First-principles data

DFT-r2SCAN run on Fe6O7F5 (space group Pm, No. 6) finished: MFA critical temperature T_c = 875 K
DFT-r2SCAN run on CsLuMnO3 (space group Cmcm, No. 63) finished: MFA critical temperature T_c = 204 K, paramagnetic Curie–Weiss temperature = -221 K, bandwidth of the spin-wave dispersion = 22 meV, largest spin-wave velocity = 12 km/s
DFT-r2SCAN run on MnPSe3 (space group R-3, No. 148) finished: MFA critical temperature T_c = 144 K
DFT-r2SCAN run on ZrCo4Al (space group F-43m) finished: MFA critical temperature T_c = 1150 K, paramagnetic Curie–Weiss temperature = 1150 K
DFT-r2SCAN run on CoMo2S4 (space group C2/c, No. 15) finished: MFA critical temperature T_c = 232 K, bandwidth of the spin-wave dispersion = 52 meV, largest spin-wave velocity = 16 km/s, spin-wave velocity along the slowest direction = 1.5 km/s
DFT-r2SCAN run on Mn2HfSe4 (space group P4122, No. 91) finished: MFA critical temperature T_c = 225 K, paramagnetic Curie–Weiss temperature = -334 K
DFT-r2SCAN run on BaAl3Br12 (space group R3c) finished: MFA critical temperature T_c = 35 K, paramagnetic Curie–Weiss temperature = 32 K, bandwidth of the spin-wave dispersion = 205 meV, spin-wave stiffness = 334 meV Å², magnetic exchange stiffness (A_ex) = 0.20 pJ/m
DFT-r2SCAN run on Sr3Fe2PtO9 (space group P-3m1, No. 164) finished: MFA critical temperature T_c = 745 K, paramagnetic Curie–Weiss temperature = 744 K